First-principles data

crystal & symmetry & system & functional & calculated band gap [eV] \\
\hline
Ta2IrRu5Si4 & I4/mmm & - & HISS & 0.00 \\
orthorhombic In3Se2 & Fdd2, No. 43 & (1 0 0) slab, 9.1 Å thin film & HSEsol & 0.00 \\
tetragonal Ga2PdRu & P4/mmm, No. 123 & (1 1 0) slab, 10.8 Å thin film & mBEEF & 0.00 \\
Zr3TiCo2Ni2Ge4 & Pm & - & DFT-r2SCAN & 0.00 \\
monoclinic Ge3Si & P21/m, No. 11 & (0 0 1) slab, film thickness: 13.0 Å, termination: H & r2SCAN+rVV10 & 0.76 \\
monoclinic Nb9Se2Te4 & C2/m, No. 12 & - & rev-vdW-DF2 & 0.00 \\
tetragonal Ag2Pt3 & I4/mmm, No. 139 & - & HISS & 0.00 \\
orthorhombic Cd2LiScTe4 & Fmm2, No. 42 & - & DFT-HSE06 & 2.51 \\
tetragonal AlNaSe2 & I4/mcm, No. 140 & (1 0 0) slab, 3.8 Å thin film & r2SCAN+D3(BJ)-ATM & 3.46 \\
Pb2HgF6 & Immm & (001) surface, 12.2 Å film & DFT-r2SCAN & 3.41 \\
NbNiAs & Pnma & (100) surface, 9.4 Å film & DFT-HSE06 & 0.00 \\
monoclinic Cu2O5Y2 & C2/m, No. 12 & - & MS-B86bl & 0.00 \\
tetragonal Cu4NiRh & P4/mmm, No. 123 & (1 1 0) slab, 3.6 Å thin film & mBEEF & 0.00 \\
orthorhombic CdMgSe3Zn & Imm2, No. 44 & (0 1 0) slab, 8.3 Å thin film & DFT-HSE06 & 2.77 \\
triclinic Au4In4Se5Te3 & P1, No. 1 & - & DFT-r2SCAN & 1.61 \\
orthorhombic InTi4 & Immm, No. 71 & (0 1 0) slab, 7.8 Å thin film & r2SCAN+SOC & 0.00 \\
monoclinic Ba3Ca3Mg2 & C2/m, No. 12 & - & DFT-HSE06 & 0.00 \\
monoclinic Co2Ni8Zn & C2/m, No. 12 & (1 0 0) slab, 12.2 Å thin film & HISS & 0.00 \\
VWRu2Ni4Si10 & C2 & - & r2SCAN-L & 0.00 \\
tetragonal AgC2Rb & P4/mmm, No. 123 & (1 1 0) slab, 18.9 Å thin film & HISS & 3.89 \\
orthorhombic LuPd2Si & Pnma, No. 62 & (1 0 0) slab, 7.1 Å thin film & DFT-PBEsol & 0.00 \\
Bi2Ni3Te2 & - & (001) film, roughly 12 angstroms thick, using the ordered phase's crystallographic axes & PBEsol+DMFT & 0.00 \\
KTlI2 & R-3m & (11-20) surface, 12.3 Å film & HSEsol & 3.49 \\
tetragonal AlCo3Pt2 & P4/mmm, No. 123 & (1 1 0) slab, 7.6 Å thin film & r2SCAN+rVV10 & 0.00 \\